First-principles data

compound	space group	system	method	remark	result
CuAuLa2Ge2	P-6m2	-	HISS+SOC	-	mean atomic volume 23.0 Å3/atom
Pt3HfS8	P-3m1	biaxial ε_∥ = +3%, (0001) plane	rVV10	-	wavenumber of the lowest-lying optical phonon at the Brillouin zone centre (negative if imaginary) 22.77 1/cm
MoSiGe	P3212	-0.75% biaxial strain in the (0001) plane	PBEsol	-	wavenumber of the lowest-lying optical phonon at the Brillouin zone centre (negative if imaginary) 151.6 1/cm
NiSnGe	F-43m	-	optB88-vdW	without LO-TO splitting	top zone-centre optical mode 170 1/cm
germanium diselenide	P63mc	biaxial ε_∥ = -3%, (0001) plane	r2SCAN+rVV10	-	out-of-plane strain ε_⊥ for the (0001) orientation 2.179 %
Mg3Be3S5Te	P3m1	-	HSE06	-	electron effective mass m* 0.60 m₀
Ga7N3Sb3As	P1	-	PBEsol	-	mean atomic volume 18.7 Å3/atom
Mg4Hg2Te3S3	P1	-	r2SCAN	-	wavenumber of the lowest-lying optical phonon at the Brillouin zone centre (negative if imaginary) 28.45 1/cm; average high-frequency dielectric constant 5.867; directionally averaged long-wavelength refractive index 2.422
Al2ScN3	P3m1	P = 12 GPa	HSE12	-	calculated minimum vertical band gap 4.681 eV
Be3HgSe4	P-43m	-	r2SCAN-L	-	mean atomic volume 20.2 Å3/atom
Bi2Mg4O	I4/mmm	-	PBEsol	-	elastic modulus C44 18.28 GPa; Poisson's ratio (Voigt–Reuss–Hill average) 0.305; longitudinal wave velocity of the polycrystalline aggregate 3.837 km/s; transverse wave speed c_T in a polycrystalline solid 2.031 km/s; Debye temperature from elastic wave velocities 248.1 K
Lu2TaNbSe8	P2	-	r2SCAN	-	formation energy from the elements -1.23 eV atom⁻¹